We ran DFT (r2SCAN) on Ta at the (11-23)[1-100] symmetric tilt grain boundary of hcp Ru (Ru substitutional site, 1.7 Å off the boundary plane, 1 solute/0.83 nm²) (remark: this method missed its lab check) and found that its E_seg vs. substitutional solute in bulk Ru (E_seg < 0: segregation favored) is -0.32 eV.